When a neutral Sc vacancy in ScTaAl4 (space group F-43m) (24-atom cell) is calculated with DFT (r2SCAN), the mean radial displacement of the defect's first coordination shell (positive outward) is -0.004 Å and the maximum host-atom displacement is 0.023 Å.